formula  space group  theory  shear elastic modulus [GPa]  elastic modulus [GPa]
Sc5Hf2N7  C2/m  DFT (r2SCAN)  183  435
Li3GeSb3Te7  R3, no. 146  DFT (r2SCAN)  17  42
ordered Mg2.75Hg0.25As2  I4_1, no. 80  r²SCAN+rVV10  24  63
CaGa2Si2As2  P-3m1  r²SCAN+rVV10  53  128
Nb3W  Cmmm, no. 65  DFT (r2SCAN)  40  113
Zn7Mn9S16  P-4  DFT (r2SCAN)  24  64
chalcopyrite BeGeP2  -  DFT (r2SCAN)  71  169
ZnBiAs  P4_12_12, no. 92  DFT (r2SCAN)  23  58
La4O3N  Pm-3m, no. 221  DFT (r2SCAN)  68  175
Ba8Sr2Mg2Ga2OsTa2W3O30  Immm  r²SCAN+U  87  220
Fe4Sb2O9  Pbam  r²SCAN+U  47  120
SrW2O6  Pbcn, no. 60  r²SCAN+U  59  152
columbite-type MnV2O6  -  r²SCAN+U  62  160
ScRh2In  I4/mmm, no. 139  DFT (r2SCAN)  71  186
MgBe2Te3  Cc, no. 9  r²SCAN+rVV10  27  69
Nb2NiTe6  C2/m  r²SCAN+rVV10  19  50
PtPSCl  Pc  DFT (r2SCAN)  20  49
NiGeO3  C2/c  r²SCAN+U  70  181
Y2W3O12  Pba2  DFT (r2SCAN)  32  79
ErZr3Hg4  Im-3m, no. 229  DFT (r2SCAN)  29.5  80.8
Hg3Be4Te7  C2  DFT (r2SCAN)  27  68
MgNiF6  R-3, no. 148  DFT (r2SCAN)  40  92
TiMoTc2  Fm-3m  DFT (r2SCAN)  128  331
LiMo3N4  Pbcm, no. 57  DFT (r2SCAN)  201  486
trirutile V2WO6  -  r²SCAN+U+rVV10  100  262
Cs2MnO3  Cmce, no. 64  r²SCAN+U  14  37
Ta2AgB3  Pmmn  r²SCAN+rVV10  143  354
Mg4GeSe5  I4/m, no. 87  r²SCAN+rVV10  45  111
Li2Cd3GeTe3SeS2  P1, no. 1  r²SCAN+rVV10  17  43
CaTa2O6  Pbcn, no. 60  DFT (r2SCAN)  59  150
KIn2Sb2  R-3m, no. 166  r²SCAN+rVV10  13  34
Cr3VO6  R32  r²SCAN+U+rVV10  100  262